- Ba2Pd6AlSb [R-3m]: vdW-DF3-opt2 electronic DOS in a window of about ±0.2 eV centered on the Fermi energy 0.362 states/eV per atom